We ran DFT-r2SCAN on W3Ga in Pm-3n and found that its plasma frequency ωp is 4.75 eV, its √⟨v_F²⟩ is 6.03 ×10⁵ m/s and its electrical resistivity times electron MFP is 13.3 ×10⁻¹⁶ Ω m².
We ran DFT-r2SCAN on Rh3PtB in C2/m and found that its plasma frequency ωp is 5.16 eV, its √⟨v_F²⟩ is 3.80 ×10⁵ m/s, its electrical resistivity times electron MFP is 8.05 ×10⁻¹⁶ Ω m², its lowest plasma frequency ωp is 4.59 eV, its maximum plasma frequency is 5.84 eV and its ρλ product along the best axis is 6.31 ×10⁻¹⁶ Ω m².
We ran DFT-r2SCAN on intermetallic La8RhPt2 in No. 12 and found that its plasma frequency ωp is 2.12 eV, its √⟨v_F²⟩ is 2.48 ×10⁵ m/s, its electrical resistivity times electron MFP is 29.1 ×10⁻¹⁶ Ω m², its lowest plasma frequency ωp is 2.01 eV, its maximum plasma frequency is 2.27 eV and its ρλ product along the best axis is 25.6 ×10⁻¹⁶ Ω m².
We ran DFT-r2SCAN on intermetallic Ba2Au3Zn4Al in No. 115 and found that its plasma frequency ωp is 4.03 eV, its √⟨v_F²⟩ is 5.33 ×10⁵ m/s, its electrical resistivity times electron MFP is 18.1 ×10⁻¹⁶ Ω m², its lowest plasma frequency ωp is 2.75 eV, its maximum plasma frequency is 4.54 eV and its ρλ product along the best axis is 14.4 ×10⁻¹⁶ Ω m².